{"formula": "ordered Mg0.25Zn0.75S", "sg": "No. 6", "case": "neutral sulfur vacancy (V_S), site 1b at 0.13 0.5 0.18, S-rich", "xc": "r2SCAN", "formation energy of the unrelaxed defect [eV]": 4.66, "change in total magnetization [μB]": 0.0}
{"formula": "Ba3Sc(CO3)F7", "sg": "Cmcm", "case": "F on O's site, site 8g at 0.1 0.59 0.25, in the growth that favours it most", "xc": "r2SCAN with HSE06 band edges", "remark": "further charges may be stable", "formation energy at the VBM for charge state +1 [eV]": -1.70, "formation energy at the VBM for charge state 0 [eV]": 2.47, "formation energy at the VBM for charge state -1 [eV]": 6.06}
{"formula": "D022 Ni3V (112) surface", "sg": "No. 139", "case": "outermost layer Ni3V, subsurface Ni3V", "xc": "r2SCAN", "mean in-plane tensile surface stress [N/m]": 2.7}
{"formula": "Nb4CrS8", "sg": "No. 194", "case": "dilute Mn solute", "xc": "r2SCAN", "remark": "it replaces Cr", "solution energy at the solubility limit [eV]": 0.12, "volume change of the host lattice [Å³ per solute atom]": 4.7, "magnetic moment m of the solute [μB]": 4.0}
{"formula": "MnPd6In", "sg": "P4/mmm", "case": "(100) surface, ending in MnPd2In over 4 Pd and, on the other side, ending in 4 Pd over MnPd2In", "xc": "r2SCAN", "mean E_surf [J m⁻²]": 1.55, "half the trace of the mean surface stress tensor (tensile positive) [N/m]": 2.0}
{"formula": "indium gallium zinc oxide", "sg": "No. 10", "case": "hafnium-vacancy pair (Hf_In–V_Ga), an ordered alloy", "xc": "HSE06", "remark": "Hf_In–v_Ga can rearrange into a lower defect; v_Ga can rearrange into a lower defect", "association energy (energy cost of separating the pair) for (Hf_In-V_Ga)[-2] from Hf_In[+1] + V_Ga[-3] [eV]": 1.11}
{"formula": "Sr4BiAsO", "sg": "I4mm", "case": "(110) surface, ending in half a plane of Sr over Sr2BiAsO, from the bulk band edges", "xc": "HSE06", "electron affinity (EA) [eV]": 0.86}
{"formula": "C40 tantalum digermanide", "case": "dilute Ga solute", "xc": "r2SCAN", "remark": "it replaces Ge; with a chemical potential of 0.0 eV for the replaced atom", "ΔH_sol (elemental solute reference) [eV]": -0.29}